Simulation summary

Ru (0001), bare, isopropoxodimethylaluminium adsorbed on a full inhibitor layer of bis(dimethylamino)dimethylsilane (bound by SiMe2(NMe2)2 → SiC6H17N2* + ½ H2; 1.9 per nm²), less one molecule per cell,, 1.57 nm² cell, gas at 10 Pa by transition-state theory on r2SCAN+rVV10 (remark: not checked against measurements; with estimated vibrations) => log10 of the equilibrium fractional coverage by the intact molecule at 250 °C, ignoring reactions 0.0